Simulation summary

TiAl3 in I4/mmm, Br trapped at a vacancy of Ti, Br next to 3 Ti and 9 Al, one Al atom moved from its own site to a site of Ti, including the vacancy's formation, Br taken from Br2 gas, removed Ti referred to the pure element by RPBE on rescaled r2SCAN geometries (remark: not checked against measurements) -> solution energy (without zero-point energy) 3.78 eV, solution energy (with zero-point energy from r2SCAN) 3.80 eV
(001)-oriented polar orthorhombic HfO2 (space group Pca2_1) between short-circuited (110)-oriented molybdenum electrodes, 8 cation planes thick, bcc Mo strained to fit the film, abrupt single-domain model, polarization counted from cubic fluorite, with 1/2 O removed for each outermost cation at its top interface, polarized away from the top interface, planes counted from the interface that the polarization points away from by r2SCAN+rVV10 (remark: not checked against measurements) -> mean cation Bader charge in cation plane 1 2.28 e, mean cation Bader charge in cation plane 2 2.65 e, mean cation Bader charge in cation plane 3 2.65 e, mean cation Bader charge in cation plane 4 2.65 e, mean cation Bader charge in cation plane 5 2.65 e, mean cation Bader charge in cation plane 6 2.66 e